{"compound": "Rb3VO4", "space_group": "No. 215", "method": "LAK", "remark": "doubtful", "hole mass (harmonic mean over directions) [m_e]": 2.543}